When the (001) surface of In2VO5 (Cmcm) (15.4 Å film) is calculated with SevenNet-0 (machine-learned potential), the surface formation energy is 0.7 J m-2.

When the (11-20) surface of MgZnSSe (R3m) (6.0 Å film) is calculated with PET-OMAD-S+D3(BJ) (machine-learned potential), the surface formation energy is 0.8 J m-2.